Simulation summary

With LDA, we obtain for LiCdPtSn (space group F-43m) a lowest optical phonon at the zone centre (negative if imaginary) of 120.2 cm⁻¹.